DFT results

1. LaNiO6Br [P312], spins up-up-down: r²SCAN total magnetic moment per atom 0.1 Bohr magnetons per atom
2. Ag3GeF7 [R3m]: PET-MAD-S 1.6 (machine-learned potential) lowest zone-centre optic mode frequency (negative when imaginary) 50.35 cm⁻¹
3. GaAl3SbAs3 [P3m1], -1.2% biaxial strain in the (0001) plane: SCAN0 calculated minimum direct energy gap 1.578 eV
4. Au3SbO6 [Cmmm]: r2SCAN+D4 density of states N(E) averaged over approximately EF ± 0.2 eV 0.340 states/eV per atom
5. intermetallic Mn4Fe2PbSn [P-4m2]: GGA-PBEsol (remark: not the ground state; doubtful: the cells may be in different spin or electronic states, so their differences needn't come from the stated change) E_form 0.3 eV per atom
6. intermetallic Ag8Fe [I4/mmm]: SevenNet-l3i5 (machine-learned potential) (remark: not the ground state; without LO-TO splitting) top zone-centre optical mode 161 cm⁻¹
7. SrReTeO6 [P312]: r²SCAN density of states N(E) averaged over approximately EF ± 0.2 eV 0.402 states/eV per atom, DOS spin polarization near EF 100 %, largest on-site spin moment 0.686 Bohr magnetons
8. BaAlBr6 (barium aluminum bromide) [Fm-3m], at 6 GPa: HSE density of states N(E) averaged over approximately EF ± 0.2 eV 0.905 states/eV per atom
9. Zn4ScAlO7 (zinc scandium aluminum oxide) [P6_3/mmc]: WC (remark: doubtful: it includes the strain energy of another functional's geometry) E_form -2.2 eV per atom
10. Cd2SnO4 [C2/m]: HSE calculated energy gap 1.9 eV
11. intermetallic Ti3Ni2In3 [P-62m]: GGA-PBEsol total magnetic moment per atom 0.0 Bohr magnetons per atom
12. C7H10O5 [P21], at 3 GPa: r2SCAN+D3(BJ) lowest zone-centre optic mode frequency (negative when imaginary) 62.68 cm⁻¹
13. HfVSn2S8 [P3m1]: rev-vdW-DF2 cell parameter a 3.579 Å, c-axis lattice parameter 23.11 Å, mass density 4.685 g/cm³, ⟨dNN⟩ 2.525 Å, shortest center-to-vertex distance in the Hf coordination polyhedron 2.535 Å, maximum first-shell bond length around hafnium 2.536 Å
14. intermetallic Ag7Cu2Sn3 [P3m1]: PET-OMat-S (machine-learned potential) C44 7.64 GPa, νH 0.456
15. Sc2FeAlC (scandium iron aluminum carbide) [P4/mmm], at 12 GPa: r²SCAN density of states N(E) averaged over approximately EF ± 0.2 eV 0.447 states/eV per atom
16. ZrAs2O6F2 [P-3m1]: HSE06+D3 (remark: doubtful: it relaxed to a cell whose proportions differ from the given one's by over 8%) calculated energy gap 5.9 eV
17. CO2 [Pnma]: LDA electron effective mass 0.79 m_0
18. C18Cl12 [C2/c]: rVV10 (remark: without LO-TO splitting) top zone-centre optical mode 1493 cm⁻¹
19. Sr2NiI (strontium nickel iodide) [P2_1/m]: GGA-PBEsol E_form -0.7 eV per atom
20. YMn3Al3GaO12 [R-3], spins parallel: AM05 total magnetic moment per atom 0.6 Bohr magnetons per atom
21. intermetallic ZrMnCoSn [F-43m]: LDA density of states N(E) averaged over approximately EF ± 0.2 eV 0.308 states/eV per atom, average electron speed at the Fermi level 1.581 10⁵ m/s
22. Zr2Co2GeSb [I-42d]: WC density of states N(E) averaged over approximately EF ± 0.4 eV 1.187 states/eV per atom
23. InB3P3As [Cm]: HSE12s calculated energy gap 0.4 eV
24. intermetallic Cu4Rh [I4/m]: GGA-PBEsol mean atomic volume 12 A^3/atom